DFT results

| crystal | case | functional | remark | ΔE(reversed − initial), same dopant site occupancy [meV per formula unit] | half the switched polarization along c [μC cm⁻²] |
|---|---|---|---|---|---|
| polar orthorhombic (Pca21) HfO2 with Sc on 6.25% of the cation sites and compensating vacancies on 1.56% of the O sites | (001) epitaxial film, biaxial strain of 0%, alloy modelled by one Hf30Sc2O63 SQS, spatially uniform switching where the spacer layers turn polar and the polar layers turn into spacers | DFT (PBEsol) | not checked against measurements | 12.7 | 50.5 |